Calculated properties

A strontium-for-hafnium substitution adjacent to a tin-for-hafnium substitution in m-HfO2 (charge -1, spin 1/2, about C1 symmetry, nucleus: O with 1 Sn at 1.99 Å, 1 Hf at 2.08 Å, 1 O at 2.12 Å and 1 Sr at 2.44 Å, 2.12 Å from the atom with the most spin) was studied in r2SCAN on HSE06 geometries (remark: this charge is never the stable one), where its ¹⁷O NQCC equals 6.33 MHz and its integrated spin magnetization in the atom's Voronoi volume equals 0.436 electrons. the reaction Al(iPr-amd)(C2H5)* → Al(C2H5)* + iPr-amd* on Al-terminated Ni2Al3(10-11) (iPr-amd: N,N'-diisopropylacetamidinate) was studied in harmonic transition-state theory on optB88-vdW//rev-vdW-DF2 (remark: the same calculation in rev-vdW-DF2 missed its lab check on barriers), where its log₁₀ of the forward rate constant k_f (s⁻¹) at 200 °C equals 2.7, its log₁₀ of the forward rate constant k_f (s⁻¹) at 300 °C equals 4.8, its log₁₀ of the forward rate constant k_f (s⁻¹) at 400 °C equals 6.3 and its log10 of the reverse rate constant in s⁻¹ at 300 °C, per site at unit coverages equals 2.4. tetragonal (P42/nmc) Hf0.5Zr0.5O2 with Ca on 6.25% of the cation sites and compensating vacancies on 3.12% of the O sites (clamped to the polar phase's (111) plane at 0% biaxial strain, in its own lowest orientation, one quasi-random Hf15Zr15Ca2O62 cell) was studied in DFT (r2SCAN) (remark: the same calculation in r2SCAN+rVV10 missed its lab check; the tetragonal cell is distorted, and is tetragonal only on average), where its film energy relative to the polar orthorhombic phase (Pca2_1) film equals -11.8 meV per formula unit. a polar o-phase (Pca21) Hf0.5Zr0.5O2 (111) film with 5 layers of metal ions and vacuum on both sides (polar axis along c, alternating Hf/Zr layers, 4 extra O per 45 Å² on each face, bound as peroxide) was studied in r2SCAN+rVV10 (remark: not checked against measurements), where its cation layer 2–3 spacing (numbering from the +P face) equals 2.968 Å, its cation layer 3–4 spacing (numbering from the +P face) equals 2.987 Å and its cation layer 4–5 spacing (numbering from the +P face) equals 3.101 Å.